Simulation summary

| crystal | system | functional | remark | result |
|---|---|---|---|---|
| reaction Ru(EtCp)(dmpd)* + O* → Ru(cyclo[C(CH2CH3)CCHCHCH])(dmpd)* + OH* on Ru(10-15) | dmpd: 2,4-dimethylpentadienyl | harmonic transition-state theory on optB88-vdW//rev-vdW-DF2 | the same calculation in rev-vdW-DF2 missed its lab check on barriers; an adsorbate's ring lies on the surface, and has nearly left its metal; the barrier may be far too high, as the path may not begin at the reactant's lowest pose | lg(k_rev/s⁻¹) at 300 °C, site-normalised, unit coverages -8.4 |
| reaction SiH4* + F* → SiH3* + HF* on Si-terminated C54-TiSi2(111) precovered with 15.4 F per nm² | simulation cell of 1.36 nm² in the surface plane | harmonic transition-state theory on optB88-vdW//rev-vdW-DF2 | the same calculation in rev-vdW-DF2 missed its lab check on clean surfaces' barriers; the surface itself rearranges; the layer rearranges into a lower form than its reference; the layer has a lower arrangement that the search missed; may include a further rebuilding of the surface; the products may have a lower form, or attract; a lower path may have been missed; may be too fast, as any rise to the separated fragments isn't counted | lg(k_rev/s⁻¹) at 300 °C, site-normalised, unit coverages 12.5 |
| W–ring bond cleavage in adsorbed W(cyclo[CCHCHCHCHCH]) on W(110), giving W* and cyclo[CCHCHCHCHCH]* | - | harmonic transition-state theory on rev-vdW-DF2 | this method missed its lab check on barriers | lg(k_rev/s⁻¹) at 300 °C, site-normalised, unit coverages 9.6 |
| reaction Al(CH3)2(Cp)* → Al(CH3)2* + (Cp)* on Al-terminated NiAl(100) | - | harmonic transition-state theory on r2SCAN+rVV10//rev-vdW-DF2 | the same calculation in rev-vdW-DF2 missed its lab check on barriers; no saddle was found on the path | lg(k_rev/s⁻¹) at 300 °C, site-normalised, unit coverages 5.8; log10 of the probability of reaction per surface impingement from the gas at 300 °C 0.0 |
| loss of one I atom from adsorbed SiI3 to the Co/Si-terminated CoSi2(110) surface, leaving SiI2* and I* | - | harmonic transition-state theory on rev-vdW-DF2 | this method missed its lab check on barriers; an adsorbate has partly split; no saddle, as the path falls straight to the products | lg(k_rev/s⁻¹) at 300 °C, site-normalised, unit coverages 8.3 |
| H–H bond cleavage (H2* → 2 H*) on Rh(211) at a Cp precoverage of 2.2 per nm² | simulation cell of 1.78 nm² in the surface plane | harmonic transition-state theory on rev-vdW-DF2 | this method missed its lab check on clean surfaces' barriers; the layer rearranges into a higher form than its reference, and a lower one may exist | lg(k_rev/s⁻¹) at 300 °C, site-normalised, unit coverages 5.8; log10 of the reactive uptake coefficient at 300 °C, excluding site blocking by the layer -0.9 |
| H2O* → OH* + H* on acac-precovered Ir(211) (1.6 acac/nm²) | 1.82 nm² cell, acac: acetylacetonate | harmonic transition-state theory on r2SCAN+rVV10//rev-vdW-DF2 | the same calculation in rev-vdW-DF2 missed its lab check on clean surfaces' barriers; the layer has a lower arrangement that the search missed; counts from the reactant's rearranged layer; the top may be too high, as its layer is in a higher form than the reactant's; the search may have missed a lower arrangement of the layer | lg(k_rev/s⁻¹) at 300 °C, site-normalised, unit coverages 1.2 |
| step cyclo[C(CH3)(SiI3)CHCHCHCH]* → cyclo[C(CH3)(SiI2)CHCHCHCH]* + I* on silicon-terminated HfSi(210) (axes b < c < a) | - | harmonic transition-state theory on r2SCAN+rVV10//rev-vdW-DF2 | the same calculation in rev-vdW-DF2 missed its lab check on barriers; the barrier may be too low, as DFT didn't follow the whole path; it probably has a faster way to split | lg(k_rev/s⁻¹) at 300 °C, site-normalised, unit coverages -2.6; log10 of the probability of reaction per surface impingement from the gas at 300 °C 0.0 |